{"compound": "ScHfIrPd (110)", "space_group": "F-43m", "system": "thickness t = 11.5 Å", "method": "r2SCAN+SOC", "remark": "doubtful: it includes the strain energy of another functional's geometry", "surface energy [J/m²]": 1.5}
{"compound": "MoGeSi", "space_group": "P4/mmm", "system": "tungsten incorporated on the molybdenum sublattice (WMo) (next to 8 Ge and 2 Si), site fraction 1/8", "method": "GGA-PBEsol", "density of states within about 0.4 eV of the Fermi level [states/eV per atom]": 0.194}
{"compound": "MnAuO3 (100)", "space_group": "P21/m", "system": "thickness t = 8.9 Å", "method": "GGA-PBEsol", "remark": "not the ground state", "net moment [μB per atom]": 0.6}
{"compound": "Pb7S5Se2", "space_group": "R-3m", "system": "neutral vacancy on the selenium sublattice (VSe), 42-site supercell", "method": "HSE06", "theoretical widest gap near the Fermi level [eV]": 0.651, "theoretical gap between filled and empty levels [eV]": 0.651}
{"compound": "ordered Si0.5Ge0.25Sn0.25", "space_group": "P2/m", "method": "MS-B86bl", "energy of formation [eV per atom]": 0.1}
{"compound": "La3Rh2In3", "space_group": "P31m", "method": "GGA-PBEsol", "density of states within about 0.4 eV of the Fermi level [states/eV per atom]": 0.748}
{"compound": "K8Na3Tl13", "space_group": "R-3m", "system": "barium incorporated on the potassium sublattice (BaK) (12-fold site), site fraction 1/8", "method": "LDA", "density of states within about 0.4 eV of the Fermi level [states/eV per atom]": 0.336}
{"compound": "BaAgSn (100)", "space_group": "P4/nmm", "system": "thickness t = 12.2 Å", "method": "BEEF-vdW", "work function [eV]": 3.3}